MS2 predicts that NbMoTi2O8 (space group C222) has a spin polarisation near the Fermi level of 76.54 % and a largest spin moment on one atom of 2.165 μB.

DFT-HSE06 gives ordered Pb2Se2.5S0.5 (space group C2/m) (remark: doubtful: it includes the strain energy of another functional's geometry) an energy of formation of -0.3 eV/atom.

OFR2 gives Fe4IrGa5 (space group P4/mmm) (remark: doubtful: it includes the strain energy of another functional's geometry) an energy of formation of -0.1 eV/atom.

PET-MAD-S 1.6 (machine-learned potential) predicts that CdHg3MgSe5 (space group Imm2) has a bulk modulus of 47 GPa.